formula & symmetry & system & method & remark & result & measured \\
\hline
NaFeP (1 0 1) surface & P4/nmm, No. 129 & 6.5 Å thick film & DFT-r2SCAN & doubtful & workfunction 3.46 eV & - \\
LaAl2Ge2 & - & (11-20) film, about 8 Å thick & DFT (LDA) & - & workfunction 3.87 eV & - \\
TiNbPdZn (1 1 0) surface & P4mm, No. 99 & 5.9 Å thick film & DFT-HSE06 & doubtful: it includes the strain energy of another functional's geometry & γ_surf 1.85 J/m2 & - \\
BaCuMnSe₃ (1 1 0) surface & Cmcm, No. 63 & 7.6 Å thick film & MACE-MPA-0 (machine-learned potential) & - & γ_surf 0.30 J/m2 & - \\
rhombohedral Sb & R-3m & - & DFT-HSE06 & - & bulk modulus B 39 GPa & bulk modulus 39.8 GPa \\
MgCuZn₂Se₄ (1 0 0) surface & I-42m, No. 121 & 11.2 Å thick film & DFT-PBEsol & - & γ_surf 0.52 J/m2 & - \\
Ag₂ZnAsSe₄ & I-4, No. 82 & - & BEEF-vdW & - & DOS within ~0.4 eV of EF 0.318 states/eV per atom & - \\
geikielite (magnesium titanate) & R-3, No. 148 & gallium-on-titanium substitution (Ga_Ti), substitution level 1/8 & DFT-PBEsol & - & net magnetic moment of the simulation cell (spin only) 1 Bohr magnetons; largest on-site spin moment 0.123 Bohr magnetons & - \\
Fe₆SiGe₂ (10-10) surface & P-62m, No. 189 & 11.2 Å thick film & DFT-r2SCAN & - & workfunction 4.64 eV & - \\
RuPdGaAl & F-43m, No. 216 & - & DFT-r2SCAN & - & lattice parameter a 6.027 Å & - \\
WAl5 & P6322 & Au substituting for Al (site 1 of 3), 1 in 30 & r²SCAN-L & - & DOS within ~0.4 eV of EF 0.285 states/eV per atom & - \\
Ti₃W₃Al₂C₄ & P3m1, No. 156 & - & DFT-HSE06 & - & bulk modulus B 223 GPa & - \\
Mg₃Ir₂PdIn₃ (10-10) surface & P-62m, No. 189 & 19.9 Å thick film & DFT-PBEsol & - & DOS within ~0.2 eV of EF 0.413 states/eV per atom & - \\
AgZn₂AlTe₄ & I-42m, No. 121 & indium-on-aluminum substitution (In_Al), substitution level 1/4 & SevenNet-l3i5 (machine-learned potential) & - & substitutional energy 0.40 eV & - \\
Hg2Zn3SeTe4 & Cm & - & DFT-PBEsol & - & V/N 29.4 Å³ per atom & - \\
Rb₄K₈SbAsBi₂ & Imm2, No. 44 & - & MACE-MPA-0+D3(BJ) (machine-learned potential) & - & V/N 42.9 Å³ per atom & - \\
tetragonal scheelite bismuth vanadate (1 0 1) surface & - & 14.0 Å thick film & DFT (LDA) & - & E_vac − E_VBM 6.34 eV & - \\
Co₃Ga₂Ge₂ & Immm, No. 71 & - & DFT-HSE06 & - & DOS within ~0.2 eV of EF 0.277 states/eV per atom & - \\
GeSi₃ & Cmcm, No. 63 & aluminum-on-germanium substitution (Al_Ge), +2.4% (010) epitaxial strain, dopant fraction 1/8 & DFT-PBEsol & - & lattice parameter a 7.947 Å; lattice constant b 10.80 Å; c 3.974 Å; average distance from the dopant site to its 4 nearest neighbors 2.446 Å; change in average atomic volume 0.139 % & - \\
Co₃Zn₂Ge₂ (0001) surface & R-3m, No. 166 & 12.9 Å thick film & DFT-r2SCAN & - & workfunction 4.16 eV & - \\
L12 VPt₃ & - & lutetium-on-vanadium substitution (Lu_V), substitution level 1/8 & DFT-HSE06 & - & substitutional energy -1.10 eV & - \\
Sr₃RuO₅ & Immm, No. 71 & - & DFT-PBEsol & - & crystal density 5.721 g cm⁻³; average nearest-neighbour interatomic distance 2.177 Å; lattice parameter a 3.717 Å; lattice constant b 5.863 Å; c 11.83 Å; Sr–neighbour distance averaged over the 7 closest atoms 2.619 Å & - \\
TiBiAl₂O₆ & R3, No. 146 & neutral vacant oxygen site (Va_O) (site 2 of 2), calculated in a cell of 40 atoms & DFT-r2SCAN & - & mean radial displacement of the defect's first coordination shell (positive outward) 0.123 Å; maximum host-atom displacement 0.409 Å & - \\
Hf2Au3Cu & P4mm & (110) surface, 9.8 Å film & HISS & doubtful & workfunction 4.58 eV & - \\
Hf₃In₄ & P4/mbm, No. 127 & niobium-on-hafnium substitution (Nb_Hf) (10-fold site), substitution level 1/12 & r²SCAN+D3(BJ)-ATM+SOC & - & DOS within ~0.4 eV of EF 0.666 states/eV per atom & - \\
rhombohedral LaCuO₃ & - & tungsten-on-lanthanum substitution (W_La), substitution level 1/8 & DFT-r2SCAN & - & lattice parameter a 5.496 Å; c 13.42 Å; average distance from the dopant site to its 9 nearest neighbors 2.243 Å; change in average atomic volume 1.922 % & - \\
YSc₂S₃ & P-3m1, No. 164 & - & r²SCAN+SOC & doubtful: it includes the strain energy of another functional's geometry & heat of formation -2.19 eV per atom & - \\
Pb₆S₅Te & P-3m1, No. 164 & bismuth-on-sulfur substitution (Bi_S) (site 2 of 3), substitution level 1/15 & DFT-PBEsol & doubtful: the moment doesn't fit the electron count, so bands are partly filled on this k-mesh & net magnetic moment of the simulation cell (spin only) 0.778 Bohr magnetons; largest on-site spin moment 0.128 Bohr magnetons & - \\
YCuO₃ (0 1 0) surface & Pbcm, No. 57 & 6.1 Å thick film & SCAN+rVV10 & - & E_vac − E_VBM 5.68 eV & - \\
AuGaTe2 & Ibam & sheet, 1 layer & PBEsol+D3 & - & E_vac − E_VBM 5.17 eV & - \\
Ti₈Si (1 0 0) surface & I4/mmm, No. 139 & 4.3 Å thick film & WC & doubtful: it includes the strain energy of another functional's geometry & γ_surf 2.31 J/m2 & - \\
Sr2MnReSi2 & P-4m2 & - & N12 & - & DOS within ~0.4 eV of EF 0.761 states/eV per atom; spin polarization near the Fermi level 1.60 %; largest on-site spin moment 2.385 Bohr magnetons & - \\